DFT results

short-circuited metal-insulator-metal stack (metal: Pt(111), insulator: wurtzite AlN(0001)), 8 cation planes thick, fcc Pt strained to fit the film, single domain, with 1/3 F added for each outermost cation at its top interface, polarized toward the top interface, at the interface that the polarization points toward by r²SCAN+rVV10 (remark: not checked against measurements; an electrode reconstructed; the film reconstructed here) -> areal density of contacts from the film's N to the electrode's Pt 4.0 per nm², shortest length of contacts from the film's N to the electrode's Pt 2.06 Å, mean length of contacts from the film's N to the electrode's Pt 2.06 Å, areal density of contacts from the film's Al to the electrode's Pt 16.0 per nm², shortest length of contacts from the film's Al to the electrode's Pt 2.49 Å, mean length of contacts from the film's Al to the electrode's Pt 2.66 Å